Calculated properties

| Compound | Space group | System | Theory | Remark | Q (V_Ir mechanism, equilibrium, Ir-rich, from the most stable site) [eV] | Activation energy for Ir-vacancy-mediated diffusion at equilibrium under O-rich conditions, referenced to the most stable site [eV] |
|---|---|---|---|---|---|---|
| IrO<sub>2</sub> (iridium oxide) | P4<sub>2</sub>/mnm | Na impurity, rich limits set by the pure elements or spontaneous vacancies, ignoring other compounds | RPBE on r2SCAN geometries | the same calculation in r2SCAN missed its lab check; this route is in doubt | 5.70 | 3.88 |